First-principles data

Crystal & Case & Theory & Remark & Thermochemical threshold energy at 0 K [eV] \\
\hline
gas-phase dissociative electron attachment e⁻ + BMe2(StBu) → BMe2⁻ + StBu & - & B2GP-PLYP-D3(BJ)//ωB97X-D3(BJ) & not checked against measurements & 4.49 \\
gas-phase dissociative ionization e⁻ + ScH(OMe)2 → Sc(OMe)2 + H⁺ + 2 e⁻ & - & CCSD(T)//ωB97X-D3(BJ) & not checked against measurements & 16.70 \\
dissociative ionization of gaseous PBr2 into PBr + Br⁺ + 2 e⁻ by electron impact & - & PBE0-D3(BJ)//ωB97X-D3(BJ) & not checked against measurements & 14.50 \\
gas-phase dissociative electron attachment e⁻ + SiCpH3 → SiH3 + Cp⁻ & - & PBE0-D3(BJ)//ωB97X-D3(BJ) & not checked against measurements & 1.13 \\
dissociative attachment process e + BFBr2 → F⁻ + BBr2 in the gas phase & - & PBE0-D3(BJ)//ωB97X-D3(BJ) & not checked against measurements & 3.62 \\
the gas-phase dissociative electron attachment e⁻ + C2H2 → C2H⁻ + H & parent molecule: acetylene & r2SCAN-D4//ωB97X-D3(BJ) & not checked against measurements & 2.68 \\
the gas-phase dissociative ionization e⁻ + ZnCl(OAc) → Zn(OAc) + Cl⁺ + 2 e⁻ & - & r2SCAN-D4//ωB97X-D3(BJ) & not checked against measurements & 17.43 \\
gas-phase dissociative electron attachment e⁻ + Si(NMe2)3(NEtMe) → Si(NMe2)2(NEtMe) + NMe2⁻ & - & PBE0-D3(BJ)//ωB97X-D3(BJ) & not checked against measurements & 3.61 \\
gas-phase dissociative ionization e⁻ + SiMe2 → SiMe + CH3⁺ + 2 e⁻ & - & B2GP-PLYP-D3(BJ)//ωB97X-D3(BJ) & not checked against measurements & 12.84 \\
Rh(PF3)⁻ formation through loss of neutral PF3 in DEA to gaseous Rh(PF3)2 & - & B2GP-PLYP-D3(BJ)//ωB97X-D3(BJ) & not checked against measurements & -0.08 \\
the gas-phase dissociative ionization e⁻ + NbF4(NCO) → NbF3(NCO) + F⁺ + 2 e⁻ & - & ωB97M-V//ωB97X-D3(BJ) & not checked against measurements & 22.55 \\
dissociative attachment process e + MoCl4I → Cl⁻ + MoCl3I in the gas phase & - & PBE0-D3(BJ)//ωB97X-D3(BJ) & not checked against measurements & -1.60 \\
gas-phase dissociative ionization e⁻ + tBu-dad → (CH3)3CNCHCNC(CH3)3 + H⁺ + 2 e⁻ & parent molecule: 1,4-di-tert-butyl-1,4-diazabutadiene & B2GP-PLYP-D3(BJ)//ωB97X-D3(BJ) & this method's mean absolute error is over its lab check's limit & 17.56 \\
gas-phase DEA channel CH2=CF + e⁻ → C2HF⁻ + H & parent molecule: 1-fluorovinyl radical & ωB97M-V//ωB97X-D3(BJ) & not checked against measurements & 2.43 \\
the gas-phase dissociative ionization e⁻ + SiF2(NiPr2) → SiF2 + NiPr2⁺ (rearranged) + 2 e⁻ & - & B2GP-PLYP-D3(BJ)//ωB97X-D3(BJ) & not checked against measurements & 7.11 \\
gas-phase dissociative electron attachment e⁻ + V(NMe2) → V⁻ + NMe2 & - & PBE0-D3(BJ)//ωB97X-D3(BJ) & not checked against measurements & 2.51 \\
reaction NiOI(g) + e⁻ → NiI⁻(g) + O(g) & - & r2SCAN-D4//ωB97X-D3(BJ) & not checked against measurements; a ground state's spin is unsure & 2.39 \\
gas-phase ion-pair formation e⁻ + PH(NMe2) → P(NMe2)⁺ + H⁻ + e⁻ & - & PBE0-D3(BJ)//ωB97X-D3(BJ) & not checked against measurements & 9.42 \\
gas-phase dissociative ionization e⁻ + TaCl4(StBu) → TaCl4 + StBu⁺ (rearranged) + 2 e⁻ & - & r2SCAN-D4//ωB97X-D3(BJ) & not checked against measurements & 9.03 \\
dissociative attachment process e + RuS2 → S⁻ + RuS in the gas phase & - & r2SCAN-D4//ωB97X-D3(BJ) & not checked against measurements; a ground state's spin is unsure & 1.87 \\
PO(OH)⁻ formation through loss of neutral OH in DEA to gaseous PO(OH)2 & - & PBE0-D3(BJ)//ωB97X-D3(BJ) & not checked against measurements & 2.06 \\
the gas-phase dissociative ionization e⁻ + Ta(NtBu)(NEt2) → Ta(NtBu) + NEt2⁺ (rearranged) + 2 e⁻ & - & r2SCAN-D4//ωB97X-D3(BJ) & not checked against measurements & 9.01 \\
gas-phase dissociative ionization e⁻ + ZrCl2(OiPr) → ZrCl2 + OiPr⁺ (rearranged) + 2 e⁻ & - & r2SCAN-D4//ωB97X-D3(BJ) & not checked against measurements & 10.88 \\
gas-phase dissociative electron attachment e⁻ + InH(NEtMe) → In(NEtMe) + H⁻ & - & ωB97M-V//ωB97X-D3(BJ) & not checked against measurements & 0.34 \\
the gas-phase ion-pair formation e⁻ + HfOF → HfO⁺ + F⁻ + e⁻ & - & CCSD(T)//ωB97X-D3(BJ) & not checked against measurements & 10.22 \\
gas-phase DEA channel AlH3(NH3) + e⁻ → AlH2(NH3)⁻ (as loosely bound fragments) + H & - & B2GP-PLYP-D3(BJ)//ωB97X-D3(BJ) & not checked against measurements & 3.49 \\
SiH3⁻ + PH2 fragmentation channel in DEA to gaseous PH2(SiH3) & - & CCSD(T)//ωB97X-D3(BJ) & not checked against measurements & 1.61 \\
the gas-phase dissociative electron attachment e⁻ + AlF(OH) → Al(OH) + F⁻ & - & r2SCAN-D4//ωB97X-D3(BJ) & not checked against measurements & 1.60 \\
gas-phase dissociative ionization e⁻ + n-C5H12 → nBu⁺ (rearranged) + CH3 + 2 e⁻ & parent molecule: pentane & B2GP-PLYP-D3(BJ)//ωB97X-D3(BJ) & this method's mean absolute error is over its lab check's limit & 10.71 \\
gas-phase dissociative ionization e⁻ + LaMe → La + CH3⁺ + 2 e⁻ & - & ωB97M-V//ωB97X-D3(BJ) & not checked against measurements; an atom's spin-orbit lowering may be too small & 12.40 \\
reaction GeClI3(g) + e⁻ → GeClI2⁻(g) + I(g) & - & CCSD(T)//ωB97X-D3(BJ) & not checked against measurements & -1.45 \\
gas-phase ion-pair formation e⁻ + SbMe2(NCO) → SbMe(NCO)⁺ + CH3⁻ + e⁻ & - & r2SCAN-D4//ωB97X-D3(BJ) & not checked against measurements & 10.23 \\